According to r2SCAN, pyrochlore lutetium stannate has an average volume per atom of 12 A^3/atom.
At the rev-vdW-DF2 level, magnesium thioaluminate (MgAl2S4) (R-3m) shows a density ρ of 2.37 g/cc and a formation energy with respect to competing phases of 42 meV atom⁻¹.
At the r2SCAN level, Pt8 Ru1 (P-31m) shows a density ρ of 20.13 g/cc, a formation energy with respect to competing phases of 11 meV atom⁻¹, an E_coh of 5.75 eV per atom and a density of states at the Fermi energy of 1.13 per eV per atom.
At the r2SCAN level, Ag1 Lu2 Zn1 (Fm-3m) shows a density ρ of 10.10 g/cc, a formation energy with respect to competing phases of 11 meV atom⁻¹, an E_coh of 3.59 eV per atom and a density of states at the Fermi energy of 0.58 per eV per atom.